{"compound": "Ba5V3O12F", "space_group": "P63/m", "system": "O on F's site", "method": "r2SCAN with HSE06 band edges", "remark": "further charges may be stable", "unpaired electrons (charge +1)": 0.00, "unpaired electrons (charge 0)": 1, "unpaired electrons (charge -1)": 0.00}
{"compound": "CaGeO3", "space_group": "#2", "system": "missing O atom (VO), 2i site at (0.36, 0.88, 0.62)", "method": "r2SCAN with HSE06 band edges", "remark": "further charges may be stable", "transition level above valence band (+2/0) [eV]": 2.19, "transition level below conduction band (+2/0) [eV]": 3.04}
{"compound": "open-framework Si (Si24)", "system": "(001) surface, outermost layer Si, subsurface Si and Si, from the bulk band edges", "method": "DFT-r2SCAN", "ionization energy [eV]": 4.76, "observed": "Si (Fd-3m): ionisation energy 5.3 eV (single crystal, (001) face, clean 2x1 reconstructed surface, photoemission yield spectroscopy)"}
{"compound": "CaCr2(PO4)2(001) surface", "space_group": "#2", "system": "outermost layer half a layer of Cr, subsurface O and O, from the bulk band edges", "method": "r2SCAN+U", "electron affinity [eV]": 3.08}